DFT results

compound & system & theory & remark & oxygen K-edge XAS onset (0.25 Mb cross-section threshold) [eV] & absorption-weighted mean photon energy ⟨E⟩ at the O K edge from 528 to 548 eV [eV] & oxygen K-edge absorption peak energy (1st of 3 peaks) [eV] & O K-edge XAS peak position (peak 2 of 3) [eV] & O K-edge photoabsorption peak location (no. 3 of 3) [eV] \\
\hline
a-InGaZnO$_{4}$ (cooling rate 3 K/ps) & O atom (neighbours In at 2.06 Å (which has 6 O), In at 2.09 Å (5 O), In at 2.13 Å (6 O)), defect-free, melt-quenched sample 4, broadened by 1 eV, energy scale aligned to the experimental peak of ZnO & r²SCAN with a full core hole & such values missed their lab check; a learned potential made the glass & 531.24 & 538.38 & 533.0 & 537.5 & 541.9 \\